Calculated properties

amorphous InGaZnO4 (cooled at 3 K/ps), O atom (bonded to 2 In and 1 Ga; 3.36 Å from the defect) (the higher in coupling of 2 such) at interstitial H (charge +1; as a hydroxyl; nearest metals Zn at 2.4 Å, Zn at 2.4 Å, In at 2.5 Å, Ga at 2.6 Å and Ga at 2.9 Å) by HSE06 on r²SCAN geometries (remark: such values missed their lab check; a learned potential made the glass; includes a lasting rearrangement of the glass) -> ¹⁷O quadrupole coupling C_Q (eQV_zz/h) 4.96 MHz